Within PET-MAD-S 1.6 (machine-learned potential), As replacing S (next to 3 Mo) in TaMoS₄ in P6̄m2, hexagonal (1 in 16) (remark: doubtful: it includes the strain energy of another functional's geometry) is found to have a ΔE_sub of 1.5 eV.
Within PET-MAD-S 1.6 (machine-learned potential), Al replacing Ga (site 2 of 5) in Ba₂CuGa₇ in Cmm2, orthorhombic (1 in 21) is found to have a ΔE_sub of 0.4 eV.
Se replacing Te (next to 3 Ge and 3 Sc) in a sheet of ScGeTe₃ (1 in 12) was studied in r²SCAN, where its ΔE_sub equals -0.7 eV.
Ca replacing Ba in Ba₂Au₄Sn₃Sb in C222, orthorhombic (1 in 6) was studied in SG4 (remark: doubtful: it includes the strain energy of another functional's geometry), where its ΔE_sub equals 0.7 eV.